Task: estimate the TM result for Y₃Ir₂CuAl₃ [P6̄2m].
Answer: density of states within about 0.2 eV of the Fermi level 0.536 states/eV per atom

Task: estimate the r2SCAN+D3(BJ) result for Nb₅Pd [Cmmm] (-1% biaxial strain in the (010) plane).
Answer: density of states within about 0.2 eV of the Fermi level 0.810 states/eV per atom, energy relative to the unstrained cell 3.116 meV/atom and mean in-plane stress, positive in tension -2.814 GPa